MnZnF4 (C2/c) was studied in GGA-PBEsol, where its m_e* equals 0.46 m_e.
Within r²SCAN+D3(BJ), C6H6INO (P21) (remark: doubtful) is found to have a m_e* of 4.97 m_e.